- TiP2S6 (R3): HSE06+D3 calculated E_gap 2.26 eV
- CsVCl6 (C2/m): HSE06 calculated E_gap 2.06 eV
- (11-20)-oriented CsLaSTe surface (R3m), film thickness 4.5 Å: optB88-vdW calculated E_gap 2.36 eV
- Au6Ag5Sn, (010) slab, ~9 Å thick ({11-20} of the parent hexagonal lattice): HSE06 calculated E_gap 0.00 eV
- In2AlGaSe4 (P1): HSE12s calculated E_gap 0.61 eV
- HfZrCoSi2 (I-4m2): PBEsol+DMFT calculated E_gap 0.00 eV
- W2S3Te (P2/m): HSE06+D3 calculated E_gap 1.26 eV
- NaBeSb (P4/nmm): MGGAC calculated E_gap 1.11 eV
- (001)-oriented KHg2AlS4 surface (I222), film thickness 12.7 Å: HSE06 calculated E_gap 2.96 eV
- (110)-oriented Ba2Pt3 surface (Cmce), film thickness 9.7 Å: BEEF-vdW calculated E_gap 0.00 eV
- (010)-oriented CoPdNi3 surface (Cm), film thickness 7.6 Å: HISS calculated E_gap 0.00 eV
- Cu2ZnTiS4 (Pmn21): HSE06 calculated E_gap 1.99 eV